Computed values

Crystal & Space group & System & Method & Remark & Result \\
\hline
InGaAs2 & P63mc & at 2 GPa & PBEsol & - & unit-cell parameter a 3.981 angstrom; c lattice constant 13.31 angstrom; D_calc 6.079 g/cc; mean nearest-neighbour (NN) spacing 2.481 angstrom; mean distance between the As site and its first-shell neighbors 2.532 angstrom \\
Ca2MnMoSb4 & P-4m2, tetragonal & pressure: 6 GPa & PBE & doubtful & average DOS within approximately ±0.2 eV of the Fermi level 0.530 states/eV per atom; spin polarization around the Fermi energy -2.76 %; highest spin magnetic moment among all atomic sites 3.202 μB \\
Sn2SSe3 & - & sheet & r2SCAN & - & harmonic mean of the directional hole effective masses 0.415 m0 \\
ordered Si3.5Ge0.5C3 & Cm, monoclinic & pressure: 8 GPa & GFN1-xTB (tight binding) & - & average volume per atom 12.4 A^3/atom \\